- Hf₂Nb₂Al₃ intermetallic (space group P6/mmm): HSE06 C33 226.4 GPa, C44 75.59 GPa, Poisson's ratio (Hill) 0.239, speed of sound (longitudinal, polycrystalline) 5.580 km/s, transverse elastic wave velocity in the polycrystal 3.267 km/s, Debye temperature from elastic constants 412.5 K
- Cu₂Al₃ intermetallic (space group P3̄m1): EAM (force field) mean atomic volume 13.7 Å³/atom
- iron copper nitride (FeCuN) (space group P4/nmm), at p = 4 GPa: r2SCAN (V − V0)/V0 -2.467 %
- barium calcium telluride (BaCaTe₂) (space group R3m): PBEsol softest optical mode frequency at q = 0 (negative if unstable) 77.12 1/cm, average lattice thermal conductivity at 300 K 3.100 W/(m·K), in-plane (⊥ c) lattice thermal conductivity at 300 K 3.011 W/(m·K), κL along the c axis at 300 K 3.279 W/(m·K), lattice thermal conductivity (κxx + κyy + κzz)/3 at 300 K with one isotope per element 3.152 W/(m·K)